Compound; Case; Functional; Remark; Result
amorphous HfO2 with 6.7 OH per nm²; "reaction HfCl4 → HfCl3* + Cl* at a full inhibitor layer of 1,2,4-triazole (bound by triazole + OH* → C2H2N3* + H2O; 4.2 per nm²), less one molecule per cell,, 1.19 nm² cell, gas at 10 Pa"; transition-state theory on HSE06-D3(BJ)//r²SCAN+rVV10; "not checked against measurements; an unconfirmed saddle; one patch of a glass that a learned potential made; with estimated vibrations"; "Arrhenius activation energy referenced to the adsorbed state at 250 °C 1.07 eV; log10(k/s⁻¹) from the adsorbed state at 250 °C 2.5; base-10 logarithm of the reverse rate coefficient in s⁻¹ at 250 °C 2.0; lg(rf / s⁻¹) per site, reverse reaction excluded, T = 250 °C 2.4"
clean cobalt (0001) surface; "reaction [C3H9O3Si]* + Ru(tmm)(CO)3 → [C3H9O3Si]Ru(tmm)(CO)2* + CO (Ru(tmm)(CO)3 = tricarbonyl(trimethylenemethane)ruthenium) at a full inhibitor layer of trimethoxy(propyl)silane (bound by Si(nPr)(OMe)3 → SiC6H15O3* + ½ H2; 1.4 per nm²), surface cell area 1.47 nm², p = 10 Pa"; transition-state theory on rev-vdW-DF2//r²SCAN+rVV10; "not checked against measurements; an upper limit; from a constrained structure, not a true saddle; the true top may be higher; with estimated vibrations"; log10(k/s⁻¹) from the adsorbed state at 250 °C -9.7